According to DFT (r2SCAN), substitutional Y on the La site (YLa) (site 1 of 2) in La6Sb5Se (C2/m) (1 out of 18) has a ΔE_sub of 0.4 eV.

At the hybrid DFT (HSE06) level, substitutional Hf on the Sc site (HfSc) (8-fold site) in Sc4PtZn2Ga (R-3m) (1 out of 16) shows a ΔE_sub of 0.6 eV.

At the MACE-MPA-0 (machine-learned potential) level, substitutional Ga on the vanadium site (Ga_{V}) (site 2 of 2) in TaV2SnS8 (P2/m) (1 out of 4) (remark: doubtful: it includes the strain energy of another functional's geometry) shows a ΔE_sub of 1.2 eV.

According to r2SCAN+D3(BJ), substitutional Be on the Sn site (BeSn) in cadmium stannate (Pbam) (1 out of 4) (remark: doubtful: the cell isn't fully relaxed) has a ΔE_sub of 3.6 eV.

At the DFT (PBEsol) level, substitutional Y on the Ca site (YCa) in Ca2Pd3Zn (R-3m) (1 out of 8) shows a ΔE_sub of -0.3 eV.

At the DFT (r2SCAN) level, substitutional Nb on the W site (NbW) in WAl5 (P6322) (1 out of 6) shows a ΔE_sub of -0.6 eV.

According to DFT (r2SCAN), substitutional Au on the Rh site (AuRh) in TaNbMoRh (F-43m) (1 out of 8) has a ΔE_sub of 1.4 eV.

According to r2SCAN+SOC, Sb substituting for Ge (9-fold site) in Zr5Ge3 (Fmmm) (1 in 12) (remark: doubtful: it includes the strain energy of another functional's geometry) has a ΔE_sub of 0.5 eV.